Calculations on SrCuZnF7 (space group P21/c) with r2SCAN yield a crystal density of 4.76 g/cm^3, a signed distance to the hull of all other phases (positive above) of -27 meV per atom and an atomisation energy per atom of 4.07 eV/atom.
Calculations on CsTl2Fe3O6 (space group P321) with r²SCAN+rVV10 yield a m_net per magnetic atom (spins free to rotate) of 0.00 μB.
Calculations on Bi2PN (space group P1) with r²SCAN+rVV10 yield a ΔH_f of -0.08 eV/atom.
Calculations on Cu2CoGeS4 (space group I-42m) with r2SCAN yield a magnetization M of 0.00 μB per atom.
Calculations on Ba5Fe8Ru2As10 (space group I4/m) with r2SCAN yield a magnetization M of 0.00 μB per atom.
With r²SCAN+rVV10, we obtain for potassium pentafluorotellurate (space group Pbcm) a crystal density of 3.78 g/cm^3, a signed distance to the hull of all other phases (positive above) of -36 meV per atom and an atomisation energy per atom of 3.73 eV/atom. Measurements on it find a density of 3.55 g/cm³ (pycnometry in perfluorotetralin).
With r2SCAN, we obtain for FeRu3 (space group P63/mmc) a magnetization M of 0.25 μB per atom.
With r2SCAN, we obtain for BeMnF6 (space group P21/m) (remark: the crystal is unstable) a decomposition energy per F2 released of 2.72 eV per molecule.